Calculated properties

| Crystal | Symmetry | System | Method | Remark | Reciprocal of the direction-averaged inverse hole effective mass [mₑ] |
|---|---|---|---|---|---|
| Ba3ZrTi2O9 | Cmm2 | ε_biax = -0.8% in the (100) plane | DFT (PBEsol) | doubtful | 1.209 |